Calculated properties

compound; symmetry; method; D(E) averaged from about 0.2 eV below to about 0.2 eV above EF [states/eV per atom]
La2RhAs2; P6_3/mmc; rev-vdW-DF2; 0.685
Ca3InGa; Cmcm; HSEsol; 0.385